Calculated properties

Q: What does r2SCAN+rVV10 give for the band of the O-H stretch of OH bonded to Hf (the highest in wavenumber of 3 such; one mode per cell) at the reacting site before the step Hf-O-H* + HfCl4 → Hf-O-HfCl3* + HCl (earlier: HfCl4 binds at O-H and loses Cl as HCl, then H2O replaces the grafted group's Cl with OH, releasing HCl (three times)) on α-cristobalite SiO2(101) surface with 4.9 single silanol groups per nm² (cell area 1.6 nm²) (remark: not checked against measurements)?
A: The per-cell infrared absorption intensity for light polarized normal to the surface is 100 km/mol.

Q: What does DFT-PBEsol give for the band of the symmetric Si-H stretch of SiH3 bonded to Si (one mode per cell) at the reacting site after the step SiH4(g) → SiH3* + H* (at an adatom and the nearest rest atom (bare Si and bare Si)) on clean Si(111)-2×2 with adatoms (cell area 1.5 nm²) (remark: not checked against measurements; the product may have lower forms; rough, from few k-points)?
A: The infrared intensity per cell, sum of the two in-plane polarizations is 1.1 km/mol.